Ru₂MgGe (Cmcm, #63) | r²SCAN | density of states at the Fermi energy: 0.49 per eV per atom
AgPdBaSb₂ (I-4m2, #119) | r2SCAN+rVV10 | density of states at the Fermi energy: 0.28 per eV per atom
PdSr₂Ge (Amm2, #38) | r²SCAN | density of states at the Fermi energy: 0.51 per eV per atom
CaY2Rh3 (P4/mmm) | r²SCAN | density of states at the Fermi energy: 0.39 per eV per atom
CoSrGe₃ (I4mm, #107) | r²SCAN | density of states at the Fermi energy: 0.38 per eV per atom
Y2NiIrB2N2 (P-4m2) | r²SCAN | density of states at the Fermi energy: 0.32 per eV per atom
Hf4AlSnN2 (P-6m2) | r²SCAN | density of states at the Fermi energy: 0.33 per eV per atom
PdNi₃TiZrHfAs₄ (Pm, #6) | r²SCAN | density of states at the Fermi energy: 0.19 per eV per atom
Mo₆VTa₂ (C2/m, #12) | r²SCAN | density of states at the Fermi energy: 0.47 per eV per atom
Pd₇Hf₃ (C2/m, #12) | r²SCAN | density of states at the Fermi energy: 0.49 per eV per atom
Pt₂YGeSi (P4/nmm, #129) | r²SCAN | density of states at the Fermi energy: 0.48 per eV per atom
Be₃Pt₂Pd (P-3m1, #164) | r²SCAN | density of states at the Fermi energy: 0.41 per eV per atom